[r²SCAN+rVV10] otherwise clean Si(001)-2×1, reaction GaCH3* → Ga* + CH3* (decomposition of an adsorbed fragment; the group's CH3 moves to a surface Si atom that is two bonds from its site) bridging the two atoms of one dimer (Si and Si), 2.36 nm² cell (remark: the surface rearranged as it relaxed): d_C-Si (new bond, final state) = 1.88 Å